[SevenNet-l3i5 (machine-learned potential)] ScInOSe2 [P4/nmm]: mean atomic volume = 21.1 Å^3/atom
[rVV10] MoSbBi [I4/mmm], under 2 GPa pressure: theoretical electronic band gap = 0.00 eV
[r2SCAN+D3(BJ)] CuAuF4 [C2/m]: magnetization M = 0.00 μB per atom
[r2SCAN+SOC] LaYCu2 [Amm2]: ΔH_f = -0.18 eV atom⁻¹
[DFT-r2SCAN] HfNiPtPd [Pmmm]: DOS near E_F (about ±0.2 eV) = 0.184 states/eV per atom, Fermi-surface average of v_F = 3.347 10⁵ m/s, free-carrier plasma energy averaged over all directions = 2.531 eV, mean ρ_0 × λ over crystal directions = 54.49 10⁻¹⁶ Ω m²
[HSE06+D3] H5NCl2 [Imm2], under 8 GPa pressure: longest H–neighbour distance in the first coordination sphere = 1.326 angstrom, ΔV/V = -23.90 %
[DFT-r2SCAN] Fr2Li3I2Br3 [C2/m]: ΔH_f = -1.81 eV atom⁻¹
[DFT-PBEsol] TaNb2Mo3Al2 [C2]: mean atomic volume = 15.9 Å^3/atom
[DFT-r2SCAN] Al2Tl2SSe3 [P3m1]: lattice parameter a = 3.724 angstrom, lattice constant c = 15.38 angstrom, crystallographic density D_x = 6.579 g/cc, average nearest-neighbour interatomic distance = 2.722 angstrom
[DFT-PBEsol] AgAuTlBiCl6 [R3]: electron effective mass = 0.77 m₀
[DFT-r2SCAN] Zn2HgBiI3 [Pm]: ΔH_f = -0.42 eV atom⁻¹
[PET-OMat-S (machine-learned potential)] hexagonal cobalt monosulfide: maximum phonon frequency at Γ (simulation cell) = 359.3 1/cm